{"compound": "Mg3Ni5O8", "space_group": "R-3m", "method": "r2SCAN+U", "hull distance [meV per atom]": 9, "calculated density [g/cm^3]": 5.56}
{"compound": "La2Se2S", "space_group": "Cmc21", "method": "r2SCAN+rVV10 shifted to the HSE06 gap", "refractive index extrapolated to infinite wavelength": 2.68, "ε_∞": 7.16, "refractive index at a wavelength of 589 nm": 2.94, "birefringence in the long-wavelength limit": 0.072, "refractive-index anisotropy at 589 nm": 0.092, "direct optical absorption onset E_onset at 1 μm⁻¹ [eV]": 2.36}